Task: estimate the r²SCAN result for Ir2Cu3Al3 (#187) (remark: doubtful: it includes the strain energy of another functional's geometry).
Answer: heat of formation -0.4 eV atom⁻¹